Computed values

1. In0.5625Al0.4375As0.9375Sb0.0625/Ga0.375In0.625As, coherently strained to (001)-oriented InP: HSE06 + spin-orbit coupling conduction band offset Ec(In0.625Ga0.375As) − Ec(In0.5625Al0.4375As0.9375Sb0.0625) -0.481 eV, valence band offset Ev(In0.5625Al0.4375As0.9375Sb0.0625) − Ev(In0.625Ga0.375As) -0.154 eV, calculated band gap of In0.5625Al0.4375As0.9375Sb0.0625 1.17 eV, calculated band gap of Ga0.375In0.625As 0.536 eV
2. Al0.5625Ga0.4375Sb/Al0.4375Ga0.5625Sb on GaSb(001): HSE06 + spin-orbit coupling conduction band offset Ec(Al0.4375Ga0.5625Sb) − Ec(Al0.5625Ga0.4375Sb) -0.0560 eV, valence band offset Ev(Al0.5625Ga0.4375Sb) − Ev(Al0.4375Ga0.5625Sb) -0.0566 eV, calculated band gap of Al0.5625Ga0.4375Sb 1.23 eV, calculated band gap of Al0.4375Ga0.5625Sb 1.12 eV
3. Al0.125In0.875As/Ga0.9375In0.0625Sb, coherently strained to (001)-oriented InAs0.8125Sb0.1875: HSE06 + spin-orbit coupling conduction band offset Ec(In0.0625Ga0.9375Sb) − Ec(In0.875Al0.125As) 0.622 eV, valence band offset Ev(In0.875Al0.125As) − Ev(In0.0625Ga0.9375Sb) -0.552 eV, calculated band gap of Al0.125In0.875As 0.342 eV, calculated band gap of Ga0.9375In0.0625Sb 0.412 eV
4. GaP0.0625As0.9375/Ga0.0625Al0.9375As, coherently strained to (001)-oriented GaAs: HSE06 + spin-orbit coupling conduction band offset Ec(Al0.9375Ga0.0625As) − Ec(GaAs0.9375P0.0625) 0.0867 eV, valence band offset Ev(GaAs0.9375P0.0625) − Ev(Al0.9375Ga0.0625As) 0.527 eV, calculated band gap of GaP0.0625As0.9375 1.35 eV, calculated band gap of Ga0.0625Al0.9375As 1.97 eV